Computed values

[GGA-PBEsol] Hg8STe7 in Fmm2, No. 42, vanadium on the Hg site (site 2 of 4), 1 in 16: substitution energy = 0.8 eV
[r2SCAN+SOC] ScRh3B4 in P63/m, Y substituting for Sc, 1 in 4 (remark: doubtful: it includes the strain energy of another functional's geometry): substitution energy = 0.8 eV
[r2SCAN+rVV10] MgCu4In in F-43m, No. 216, Zn on the In site (Zn_In), 1 in 4: substitution energy = 0.5 eV
[rVV10] Pt5S2Se3Te5 in P3m1, No. 156, Sb on the Te site (Sb_Te) (site 4 of 5), 1 in 15: substitution energy = -0.1 eV
[rev-vdW-DF2] PtTe in R-3m, No. 166, Se on the Pt site (Se_Pt), 1 in 14 (remark: doubtful: it includes the strain energy of another functional's geometry): substitution energy = 0.9 eV
[optB88-vdW] YPt2Si in Pnma, No. 62, Ge on the Si site (Ge_Si), 1 in 8 (remark: doubtful: it includes the strain energy of another functional's geometry): substitution energy = 0.6 eV
[GGA-PBEsol] CuHgSeBr in Pmma, No. 51, Sb on the Hg site (Sb_Hg) (site 2 of 2), 1 in 8 (remark: doubtful): substitution energy = 1.5 eV
[r²SCAN] Zr2Si in I4/mcm, No. 140, Ir on the Zr site (Ir_Zr), 1 in 16: substitution energy = 0.8 eV
[SevenNet-l3i5 (machine-learned potential)] zinc-blende GaN in F-43m, No. 216, Cl on the N site (Cl_N), 1 in 16: substitution energy = 2.2 eV
[r2SCAN+rVV10] NbW5Mo2 in I4/mmm, No. 139, Ti on the Nb site (Ti_Nb), 1 in 4: substitution energy = -0.3 eV
[GAM] C11b MoGe2, Al on the Ge site (Al_Ge), 1 in 18 (remark: doubtful: it includes the strain energy of another functional's geometry): substitution energy = -0.1 eV
[HSE] Mn2FeCoN4 in I-4, Cu substituting for Co, 1 in 4: substitution energy = 0.5 eV
[GGA-PBEsol] MgPdCuO4 in Imma, No. 74, Au on the Cu site (Au_Cu), 1 in 4: substitution energy = 2.0 eV
[optB88-vdW] Sr2Ag4BiSb3 in C222, No. 21, As on the Sb site (As_Sb) (4-fold site), 1 in 9 (remark: doubtful: it includes the strain energy of another functional's geometry): substitution energy = 0.0 eV
[r²SCAN] CaCuO2 in P4/mmm, No. 123, Cl on the O site (Cl_O), 1 in 16: substitution energy = 2.1 eV
[r²SCAN] FePt2Zn in P4/mmm, No. 123, Au on the Fe site (Au_Fe), 1 in 8: substitution energy = 1.0 eV
[r²SCAN] WAlO4 in C2/m, No. 12, Mo on the Al site (Mo_Al), 1 in 8 (remark: doubtful: the cells may differ in a second way, such as a distortion that only some of them made, so their differences needn't come from the stated change): substitution energy = 4.5 eV
[WC] AlB3P3As in Pm, No. 6, Te on the As site (Te_As), 1 in 8 (remark: doubtful: it includes the strain energy of another functional's geometry): substitution energy = 2.0 eV
[HSE] Sr2PtNSb in P4/mmm, No. 123, Pb on the Sb site (Pb_Sb), 1 in 6: substitution energy = 1.1 eV
[PET-MAD-S 1.6 (machine-learned potential)] Sr2Rh3PtGa4 in P-4m2, No. 115, Sn on the Ga site (Sn_Ga) (site 2 of 3), 1 in 16: substitution energy = 0.3 eV
[r²SCAN] monoclinic TaTe2 in C2/m, No. 12, P on the Te site (P_Te) (site 2 of 3), 1 in 18 (remark: doubtful: it includes the strain energy of another functional's geometry): substitution energy = 0.2 eV
[MACE-MPA-0 (machine-learned potential)] TlCr5Se8 in P-1, No. 2, Ti on the Cr site (Ti_Cr) (site 1 of 3), 1 in 10: substitution energy = -1.7 eV
[rVV10] SnMoS2Se2 in P1, P substituting for S (site 1 of 4), 1 in 12: substitution energy = 0.6 eV
[HSE] β-ZnMoO4, Au on the Mo site (Au_Mo), 1 in 4 (remark: doubtful: it includes the strain energy of another functional's geometry): substitution energy = 11.4 eV